DFT results

Compound	Space group	System	Theory	Remark	Result
Er(OH)2Cl	P2_1/m, monoclinic	at a temperature of 300 K	r2SCAN+rVV10	-	single-grain lattice thermal conductivity κ_l (c axis, 100 nm grain) 1.8 W/(m·K)
SnHPO4	P2_1/c, monoclinic	Cl_O defect, Wyckoff 4e, x = 0.49, y = 0.08, z = 0.77, equilibrated with the competing phases the compound would decompose into	r2SCAN+rVV10 with HSE06 band edges	-	formation energy in the +1 charge state with the Fermi level at the valence band maximum -0.63 eV
Fe2Pd6Cu	Fmmm	-	r2SCAN with spin–orbit coupling	-	orbital moment of Fe for c-axis magnetisation 0.048 μ_B; orbital moment per Fe atom (M ∥ a) 0.045 μ_B
Tl2VCl6	I4/mmm	-	r2SCAN+U+rVV10	-	density of states effective mass for electrons 1.3 m0; effective density of states in the conduction band at 300 K 3.7e+19 per cm³; energy separation to the next conduction band of the same spin 0.03 eV; energy separation to the opposite-spin conduction band minimum 0.81 eV; effective mass of holes 3.5 m0; valence-band density-of-states effective mass 3.9 m0
Sc2GeO5	C2/c, monoclinic	hole-type charge carriers	r2SCAN with spin–orbit coupling	-	Seebeck coefficient α for a doping density of 1e+21/cm³ at 300 K 79 μV K⁻¹
Ti3NiIr2GaAl2	Amm2	-	r2SCAN meta-GGA	-	Ir NQCC (absolute value) 522 MHz; highest pure quadrupole resonance frequency of iridium 264 MHz
RbSmHgTe3	Cmcm, orthorhombic	-	r2SCAN+rVV10	-	Hg NQCC (absolute value) 117 MHz; highest pure quadrupole resonance frequency of mercury 62.2 MHz
Sr2RhN	P4/mmm, tetragonal	-	r2SCAN+rVV10	-	net spin moment 0.00 μB/atom
ML titanium trisulfide contacted by aluminum(111)	-	-	r2SCAN+rVV10	the sheet didn't stay whole	sheet-induced vacuum level shift 0.833 eV
Ca6RhAu2	P-62m, hexagonal	Au-197 Mossbauer data	r2SCAN meta-GGA	-	nuclear quadrupole splitting of Au 0.16 mm/s; electric field gradient (EFG) V_zz at gold nuclei 1.54 ×10²¹ V/m²; η of the EFG at Au 0.00
Dy7Ir2Te2	Imm2	-	r2SCAN meta-GGA	-	electric field gradient (EFG) V_zz at iridium nuclei 26.1 ×10²¹ V/m²; η of the EFG at Ir 0.48; Ir NQCC (absolute value) 515 MHz; highest pure quadrupole resonance frequency of iridium 267 MHz
BaPtCuBi2	P2_1/m, monoclinic	-	r2SCAN+rVV10	-	electric field gradient (EFG) V_zz at platinum nuclei -8.99 ×10²¹ V/m²; η of the EFG at Pt 0.10
Rb4UPu3S8	R-3m, rhombohedral	-	r2SCAN+rVV10	-	mean atomic volume 28.4 Å3/atom
Y3Co7B2	R-3m, rhombohedral	-	r2SCAN with spin–orbit coupling	-	magnetic anisotropy energy density -0.63 MJ/m³; magnetocrystalline anisotropy (MCA) -0.089 meV per magnetic atom
amorphous Ba0.8Ta0.2O1.3 in contact with gallium nitride	-	-	r2SCAN meta-GGA	a learned potential made the glass	gate dielectric density 5.574 g/cm3; gate dielectric optical permittivity ε_opt 3.395
CaPdAu2Ga4	R-3m, rhombohedral	-	r2SCAN meta-GGA	-	electric field gradient (EFG) V_zz at gold nuclei 25.9 ×10²¹ V/m²; η of the EFG at Au 0.00; Au NQCC (absolute value) 343 MHz; highest pure quadrupole resonance frequency of gold 171 MHz
YScFe4	F-43m, cubic	-	r2SCAN meta-GGA	-	shear modulus of elasticity 18.2 GPa; modulus of elasticity 51.6 GPa; universal elastic anisotropy index 29
FeCo14Ir	Amm2, orthorhombic	Ir-193 Mossbauer data	r2SCAN meta-GGA	-	nuclear quadrupole splitting of Ir 0.91 mm/s; electric field gradient (EFG) V_zz at iridium nuclei 5.59 ×10²¹ V/m²; η of the EFG at Ir 0.58
EuGa2Se2S2	Cccm, orthorhombic	-	r2SCAN+U	-	Curie–Weiss temperature -4.6 K
GdAuIn	P-62m, hexagonal	-	r2SCAN meta-GGA	-	net spin moment 0.00 μB/atom
CrCuGa2	P4/mmm	-	r2SCAN with spin–orbit coupling	-	magnetic anisotropy energy density 0.084 MJ/m³; magnetocrystalline anisotropy (MCA) 0.029 meV per magnetic atom
La12Co5Ni	C2/m	-	r2SCAN+rVV10	-	electric field gradient (EFG) V_zz at nickel nuclei -1.11 ×10²¹ V/m²; η of the EFG at Ni 0.39; Ni NQCC (absolute value) 4.33 MHz; highest pure quadrupole resonance frequency of nickel 2.22 MHz
Ga4Sb3As	P-43m, cubic	Va_As defect	DD-RSH-CAM	-	transition level ε(+1/-1) measured from the VBM 0.20 eV; transition level ε(+1/-1) measured down from the CBM 0.27 eV
KReBr6	C2/c, monoclinic	-	r2SCAN meta-GGA	-	magnon stiffness constant D 308 meV Å²; exchange stiffness constant 1.0 pJ/m